r2SCAN meta-GGA predicts that the (001) surface of Lu17HfZr7Al15C32 in Cm has a r2SCAN E_ads(CH4, molecular) of -0.36 eV. r2SCAN meta-GGA predicts that the (30-1) facet of IrIn31Sb32 (iridium indium antimonide) in Cm has a r2SCAN E_ads(CH4, molecular) of -0.09 eV. r2SCAN meta-GGA predicts that the (111) facet of Hf4Ru7As6 (hafnium ruthenium arsenide) in Im-3m has a r2SCAN E_ads(CH4, molecular) of -0.16 eV. r2SCAN meta-GGA predicts that the (11-20) facet of AlTa4S8 (aluminum tantalum sulfide) in R3m has a r2SCAN E_ads(CH4, molecular) of -0.45 eV. r2SCAN meta-GGA gives the (110) facet of AcCoSi (actinium cobalt silicide) in P213 a r2SCAN E_ads(CH4, molecular) of -0.15 eV. r2SCAN meta-GGA predicts that the (110) facet of half-Heusler TaPtGa has a r2SCAN E_ads(CH4, molecular) of -0.57 eV. r2SCAN meta-GGA gives the (11-20) surface of PrMo6S8 in R-3 a r2SCAN E_ads(CH4, molecular) of -0.25 eV. r2SCAN meta-GGA gives the (100) facet of MgSb2O6 in P42/mnm a r2SCAN E_ads(CH4, molecular) of -0.11 eV. r2SCAN meta-GGA gives the (130) surface of LaSc2O4 in Cmcm a r2SCAN E_ads(CH4, molecular) of -0.19 eV. r2SCAN meta-GGA predicts that the (100) facet of inverse spinel MgGa2O4 in P4122 has a r2SCAN E_ads(CH4, molecular) of -0.18 eV. r2SCAN meta-GGA gives the (011) facet of RhVO4 (rhodium vanadium oxide) in Cmcm a r2SCAN E_ads(CH4, molecular) of -0.53 eV. r2SCAN meta-GGA gives the (0001) facet of SmAl4C3N in P-3m1 a r2SCAN E_ads(CH4, molecular) of -0.17 eV. r2SCAN meta-GGA predicts that the (112) facet of Zr2Ir2SnTe (zirconium iridium tin telluride) in P-4m2 has a r2SCAN E_ads(CH4, molecular) of -0.31 eV. r2SCAN meta-GGA predicts that the (111) surface of Nd2O3 in Ia-3 has a r2SCAN E_ads(CH4, molecular) of -0.21 eV. r2SCAN meta-GGA gives the (011) facet of HfW2O6 (hafnium tungsten oxide) in Pnma a r2SCAN E_ads(CH4, molecular) of -0.31 eV. r2SCAN meta-GGA predicts that the (110) facet of Ba3Ta5O15 (barium tantalum oxide) in P4/mbm has a r2SCAN E_ads(CH4, molecular) of -0.14 eV. r2SCAN meta-GGA gives the (010) facet of intermetallic Y2ThRu in Pnma a r2SCAN E_ads(CH4, molecular) of -0.15 eV. r2SCAN meta-GGA gives the (010) surface of La3InTe2 in Cmcm a r2SCAN E_ads(CH4, molecular) of -0.15 eV. r2SCAN meta-GGA predicts that the (011) facet of Hf2Nb3AlSi2As in Pnma has a r2SCAN E_ads(CH4, molecular) of -0.37 eV. r2SCAN meta-GGA predicts that the (10-10) facet of intermetallic Y5Sn3 in P63/mcm has a r2SCAN E_ads(CH4, molecular) of -0.23 eV. r2SCAN meta-GGA predicts that the (0001) facet of Rh7Ga2As3 (rhodium gallium arsenide) in R-3m has a r2SCAN E_ads(CH4, molecular) of -0.16 eV. r2SCAN meta-GGA gives the (100) facet of Zr3N4 (zirconium nitride) in I4132 a r2SCAN E_ads(CH4, molecular) of -0.18 eV. r2SCAN meta-GGA predicts that the (010) surface of ErPdGa2 in Cmcm has a r2SCAN E_ads(CH4, molecular) of -0.30 eV. r2SCAN meta-GGA gives the (10-1) facet of V2S3 (vanadium sulfide) in P21/m a r2SCAN E_ads(CH4, molecular) of -0.08 eV.